With r2SCAN, we obtain for an O atom (bonded to 2 Ga and 2 Zn; 2.79 Å from the defect) at an O vacancy holding one H (charge +1; as H on metal; the missing O was bonded to 2 In, 1 Ga and 1 Zn; nearest metals Ga at 1.6 Å, Zn at 2.0 Å, In at 2.2 Å, In at 2.6 Å and Zn at 3.3 Å) in amorphous InGaZnO4 (cooled at 3 K/ps) (remark: not checked against measurements; a learned potential made the glass; without the cell's charged background, about 0.2 eV higher per unit of positive charge; with the core hole its sign may differ) an initial-state O 1s core-level shift (CLS) from the mean O binding energy in the defect-free film of 0.57 eV and an initial-state ΔBE(O 1s) vs. the same atom without the defect of 0.15 eV.